Computed values

One impact of a neutral 15 eV Ar atom on p(2×2)-reconstructed Si(100) (initially bare, buckled dimers) after an uptake of 10.2 Cl atoms nm⁻² (0° incidence, aimed 0.1 Å from the midpoint of the widest opening between the uppermost atoms, line of flight 0.29 Å from a Cl atom lying 1.1 Å beneath the top and 0.60 Å from a Si atom lying 3.0 Å beneath the top, T_slab = 0 K) was studied in r2SCAN molecular dynamics (remark: one trajectory, not a mean), where its greatest depth of the Ar (below the host's highest atom, negative above it) equals -0.23 Å, its closest approach of the projectile to any Cl atom equals 1.79 Å, its greatest recoil energy of any of the slab's Si atoms equals 4.44 eV and its greatest recoil energy of any of the slab's Cl atoms equals 7.13 eV.